formula; space group; theory; remark; ΔH_f [eV per atom]
InPS; C2/m; optB88-vdW; -; -0.34
Hf2ZnMgIr4; I4/mmm, #139; r²SCAN; -; -0.86
Pd2Pt5Nb; I4/mmm, #139; GGA-PBEsol; -; -0.40
MoLiK2O3F3; R3, #146; GGA-PBEsol; -; -2.50
InKC2O6; R-3, #148; HSE; doubtful: it includes the strain energy of another functional's geometry; -1.69
SnSr3S; Pm-3m, #221; MACE-MPA-0 (machine-learned potential); -; -1.05
Fe7Ti2; Fmmm, #69; r²SCAN; doubtful: it includes the strain energy of another functional's geometry; -0.05
Co2Si3; P-4c2, #116; SevenNet-0 (machine-learned potential); -; -0.40
AlZn2Y4; R-3m, #166; AM05; doubtful: it includes the strain energy of another functional's geometry; -0.20
TaW4V4; I4/mmm; SevenNet-0 (machine-learned potential); -; -0.17
Rh3Ir; Pm-3m, #221; GGA-PBEsol; -; 0.00
Li3RhLa4; Pmm2, #25; PET-MAD-S 1.6 (machine-learned potential); doubtful: it relaxed to a cell whose proportions differ from the given one's by over 8%; -0.13
Zn4HgSeTe4; Cm, #8; MACE-MPA-0 (machine-learned potential); -; -0.46
Sn2Cd3RhLa3; P-62m, #189; revTPSS; doubtful: it includes the strain energy of another functional's geometry; -0.65
In2Au4SbBi; Fmmm, #69; PET-OMat-S (machine-learned potential); doubtful: it relaxed to a cell whose proportions differ from the given one's by over 8%; -0.09
IrPtCu3Al5; P4mm; r²SCAN; -; -0.53
Bi2CuU; P4/nmm, #129; r²SCAN; not the ground state; -0.15
PbBi2O5; Cmc2_1, #36; GGA-PBEsol; -; -1.11
Al5Ni2PtCo2; I4mm, #107; MACE-MPA-0 (machine-learned potential); -; -0.68
Nb2Ti2C3; C2/m, #12; r²SCAN; -; -0.87
MgLa2SiO6; R-3; GAM; -; -2.74
Pb3BaLiB3N6; R-3m, #166; PET-MAD-S 1.6 (machine-learned potential); -; -0.49
In5AsSb4; R3m, #160; r²SCAN; -; -0.26
Ni3Pt4Ir2Fe3; P2/m, #10; PET-OMat-S (machine-learned potential); -; -0.14
FeTlAl; I4mm; GGA-PBEsol; -; 0.27
Nb3TiSe8; P-3m1, #164; HSE06+D3(BJ); doubtful: it includes the strain energy of another functional's geometry; -0.99
Nb3CoNi2Si3; P3m1; RPA@r2SCAN; -; -0.04
AlInSb2; P6_3mc, #186; TPSS; doubtful: it includes the strain energy of another functional's geometry; 0.09
Ru5MnSi4; P4/mmm, #123; MS-B86bl; not the ground state; -0.60
HfSc3N4; Cmmm, #65; TM; doubtful: it includes the strain energy of another functional's geometry; -2.06
Hf2Cr2C3; C2/m, #12; r²SCAN; -; -0.59
Sb4AlN3As2; Cm, #8; GGA-PBEsol; -; 0.13